Q: What does DFT-LDA give for a bcc gold(111) slab (5.6 Å slab)?
A: The theoretical band gap is 0.00 eV.
When bulk Au (phase not stated) is measured, the band gap is 0 eV (a metal, no gap).